Crystal	Case	Method	Saddle-point distance R(H···Cl) of the bond formed in the reaction [Å]	Saddle-point distance R(Ta···O) of the bond formed in the reaction [Å]	TS bond length of the scissile O-H bond [Å]	TS bond length of the scissile Ta-Cl bond [Å]
hydroxylated α-Al₂O₃(0001) surface bearing 15.3 bridging OH per nm²	reaction O-TaCl4* + H2O → O-TaCl3(OH)* + HCl (co-reactant's ligand exchange; following O-H* + TaCl5 → O-TaCl4* + HCl; the grafted Ta is bonded to one O and two OH of the surface), 1.37 nm² supercell	r2SCAN+rVV10	1.86	2.22	1.02	3.38